Simulation summary

| compound | symmetry | case | theory | remark | V/N [Å^3/atom] |
|---|---|---|---|---|---|
| BaLaAlO4 | Imma | - | SevenNet-0 (machine-learned potential) | - | 16.3 |
| Mn3Co3Pt2Ni2 | P4mm | - | DFT-HSE06 | doubtful: the cell isn't fully relaxed | 13.5 |
| rhombohedral SiCl3 | #148 | (0001) plane strained biaxially by -0.8% | r2SCAN+D3(BJ) | - | 27.9 |
| Sc2InTe | R-3m | - | DFT-PBEsol | - | 24.2 |